DFT results

Task: estimate the r2SCAN+rVV10 result for the (2-1-13) surface plane of (SF6)(F2) [R-3].
Answer: surface energy γ 0.1 J m⁻²

Q: What does RPBE give for the (210) surface plane of WCoP [Pnma]?
A: The non-dissociative N2 adsorption energy with the RPBE functional is -0.55 eV.

Q: What does r2SCANh give for PbCu16Cd8Si7Te8S24 [Cm]?
A: The magnetic moment per atom is 0.0 μB per atom.

Task: estimate the r2SCANh result for Be11NiSe12 [Fdd2].
Answer: magnetic moment per atom 0.0 μB per atom

Task: estimate the r²SCAN result for Zn3Ga4Al3Ge3N13 [P6_3].
Answer: formation energy per atom -0.7 eV/atom

Q: What does r²SCAN give for the (221) surface plane of CaAl3 [Pm-3m]?
A: The surface energy γ is 0.7 J m⁻².

Task: estimate the r2SCAN+rVV10 result for PbBi [Cmcm].
Answer: theoretical E_gap 0.0 eV

Q: What does r2SCAN+rVV10 give for AlSiS3 [R-3]?
A: The magnetic moment per atom is 0.0 μB per atom.

Q: What does HSE06 give for BaTcO3 [Pm-3m]?
A: The theoretical smallest direct gap is 2.75 eV.

Task: estimate the r2SCAN+rVV10 result for Nb4KrF22 [P-1].
Answer: density ρ 3.58 g cm⁻³, formation energy with respect to competing phases 16 meV atom⁻¹ and cohesive energy per atom 4.71 eV/atom

Task: estimate the r2SCAN+rVV10 result for Rb2HgCd2Te4 [Ima2].
Answer: density ρ 5.65 g cm⁻³ and cohesive energy per atom 2.41 eV/atom

Task: estimate the r2SCAN+rVV10 result for Al5As3SeS2 [Pmc21].
Answer: volume 23 Å^3/atom

Q: What does r²SCAN give for Hf2Ti7VN10 [Pm] (no spin)?
A: The formation energy per atom is -1.8 eV/atom.

Task: estimate the r2SCAN+rVV10 result for the (20-21) surface plane of Ir3Pt7Ge2 [P3m1].
Answer: surface energy γ 1.9 J m⁻²

Task: estimate the r2SCAN+rVV10 result for CsGdZnSe3 [Cmcm].
Answer: maximum magnetic moment on an individual atom 6.98 μ_B, μ_0M 0.00 T and energy of the lowest non-ferromagnetic order relative to the ferromagnetic state -2 meV per magnetic atom

Q: What does r²SCAN give for the (0001) surface of Ba3(BO3)P [P63/mmc] (remark: may be polar)?
A: The surface energy γ is 0.7 J m⁻².

Q: What does r²SCAN give for CaNiAs [Pnma]?
A: The volume is 18 Å^3/atom.

Q: What does r²SCAN give for KCoGa2 [Cmme]?
A: The shear modulus is 10 GPa and the Young's modulus is 26 GPa.

Q: What does r²SCAN give for LaOs2B2 [Fddd]?
A: The formation energy per atom is -0.5 eV/atom.

Q: What does r²SCAN give for IrPdSi [F-43m]?
A: The Wulff-shape surface energy Σγ_hkl A_hkl/ΣA_hkl is 1.96 J m⁻², the largest {hkl} Wulff area fraction is 46 %, the Wulff shape flatness is 1, the elongation of the Wulff shape is 1, the sphericity of the equilibrium crystal shape is 0.96 and the E_form (5 nm NP) is -0.404 eV/atom.

Q: What does r²SCAN give for CaY4Sb4Te [I4/mmm]?
A: The formation energy per atom is -1.5 eV/atom.

Task: estimate the r²SCAN result for the (10-14) surface plane of BiGa(BO3)2 [R-3].
Answer: surface energy γ 0.6 J m⁻²

Q: What does r²SCAN give for the (001) surface of Ni3RhPt2 [C2/m] (slab: large)?
A: The E_ad of O using r²SCAN is 0.94 eV.

Q: What does r²SCAN give for Pr3Cu3Sb4 [I-43d]?
A: The bulk modulus B is 77 GPa.

Task: estimate the a search for hops corrected in HSE06 (with a learned potential, which alone relaxed some or all structures) result for MgNiSiO4 [Imma] (ion: Mg, by: vacancy, directions: 1).
Answer: HSE06 migration energy for vacancy-mediated Mg diffusion along the most favorable pathway 0.73 eV

Task: estimate the r²SCAN result for Cu2HgSnSe3S [Cm].
Answer: magnetic moment per atom 0.0 μB per atom

Task: estimate the r²SCAN result for Ge11O16 [P1].
Answer: volume 12 Å^3/atom

Q: What does r²SCAN give for the (107) surface of Ba2Ru2Cu4As5 [I4/mmm]?
A: The surface energy γ is 0.8 J m⁻².

Q: What does RPBE give for the (112) surface of Fe2MnSi [P42/mmc]?
A: The non-dissociative N2 adsorption energy with the RPBE functional is -0.38 eV.

Q: What does r2SCAN+rVV10 give for MgZn8As2Se6 [Imm2]?
A: The theoretical E_gap is 1.2 eV.

Q: What does r2SCAN+rVV10 give for Rb7InTe4 [R-3m]?
A: The magnetic moment per atom is 0.0 μB per atom.

Q: What does HSE06 give for SrLaAlGeO6 [P4/nmm]?
A: The theoretical smallest direct gap is 5.19 eV and the theoretical band gap including spin-orbit coupling is 5.19 eV.